First-principles data

HSE06 on r²SCAN geometries gives an H atom (neighbours In at 1.95 Å (which has 5 O), In at 2.02 Å (6 O); nearest O at 2.57 and 2.63 Å) at an O vacancy holding one H (charge +1; as H on metal; the missing O was bonded to 3 In and 1 Zn; nearest metals In at 2.1 Å, In at 2.1 Å, In at 2.5 Å, Zn at 2.7 Å and Ga at 3.1 Å) in a-InGaZnO4 cooled at a rate of 3 × 10¹² K/s (remark: such values missed their lab check, which had only other elements; a learned potential made the glass) a ²H quadrupole coupling C_Q (eQV_zz/h) of 0.051 MHz and a quadrupolar asymmetry parameter η_Q of 0.10.